DFT results

Formula, System, Functional, Remark, Result
surface decomposition of (CH₃)₃CNH* to (CH₃)₃CN* + H* on the Si termination of Mo₃Si(110), -, optB88-vdW//rev-vdW-DF2, not checked against measurements, reaction energy for separately adsorbed reactants and products 0.22 eV
methylated amorphous SiO₂ with 2.8 × 10¹⁴ Si-CH₃/cm² and 1.4 × 10¹⁴ OH/cm² (SiOCH model), "reaction [C2H3O2]* + Ru(EtCp)(NC4H4) → EtCp* + [C2H3O2]Ru(NC4H4) (Ru(EtCp)(NC4H4) = (ethylcyclopentadienyl)(pyrrolyl)ruthenium) at a full inhibitor layer of acetic acid (bound by AcOH + OH* → C2H3O2* + H2O; 0.7 per nm²), cell footprint 1.45 nm²", HSE06-D3(BJ)//r²SCAN+rVV10, not checked against measurements; one patch of a glass that a learned potential made; the by-product is still bonded; the slab may have a lower form, reaction energy from separated reactants to an intermediate with the byproduct still bound 2.33 eV
non-crystalline Si₃N₄ with 4.3 surface NH₂ and 4.3 surface NH per square nanometer, "reaction CF3COOH → O2CCF3* + H* (opening one of the surface's Si-N bonds), cell footprint 1.16 nm²", rev-vdW-DF2//r²SCAN+rVV10, not checked against measurements; its edge-sharing tetrahedra may be unusually reactive; one patch of a glass that a learned potential made; the slab has a lower form, "final-state energy with products adsorbed, relative to reactants at infinite separation -1.34 eV"
the reaction Ru(dmbd)(CO)2* → Ru(CO)2* + dmbd* on Ru(10-11), "dmbd: 2,3-dimethylbutadiene", optB88-vdW//rev-vdW-DF2, this method puts whole depositions too far uphill, reaction energy for separately adsorbed reactants and products -0.36 eV